compound	symmetry	system	functional	calculated Eg^dir [eV]
ordered MgS0.75Te0.25	Pm, no. 6	+0.75% uniaxial strain along [010]	RPBE	2.362